{"formula": "monoclinic In2Au3Co", "sg": "#8", "xc": "PBEsol", "mean Au-site bond distance (CN = 12) [Å]": 3.018}
{"formula": "Ni4AuSn", "sg": "C2/m", "xc": "PBEsol", "mean Au-site bond distance (CN = 12) [Å]": 2.639}
{"formula": "monoclinic In2Au2Pd3", "sg": "#12", "xc": "PBEsol", "mean Au-site bond distance (CN = 12) [Å]": 2.883}
{"formula": "monoclinic Ni2Au2W", "sg": "#12", "xc": "r2SCAN", "mean Au-site bond distance (CN = 12) [Å]": 2.753}
{"formula": "monoclinic Sn3Au8", "sg": "#12", "xc": "PBEsol", "mean Au-site bond distance (CN = 12) [Å]": 3.041}
{"formula": "monoclinic AuCuPd4", "sg": "#12", "xc": "r2SCAN", "mean Au-site bond distance (CN = 12) [Å]": 2.777}
{"formula": "monoclinic Au2Ag2Pt", "sg": "#8", "xc": "r2SCAN", "mean Au-site bond distance (CN = 12) [Å]": 2.881}
{"formula": "Ni7AuAl4", "sg": "Pm", "xc": "r2SCAN", "mean Au-site bond distance (CN = 12) [Å]": 2.622}